Computed values

Crystal & Case & Theory & Remark & net areal density of Rh atoms added per cycle at 300 °C [atoms/nm²] \\
\hline
thermal ALD of Rh on Rh(111) from Rh(hfac)(CO)2, then HCOOH & doses: 10 Pa for 2 s then 100 Pa for 10 s, with 5 s purges, hfac: hexafluoroacetylacetonate & a mean-field microkinetic model on rev-vdW-DF2 (worse than guessing on published processes) & this model missed its lab check; the model has no sink for the precursor's carbon, so any that stays limits growth; self-limited growth, with solid C favoured; not yet steady & 0.40 \\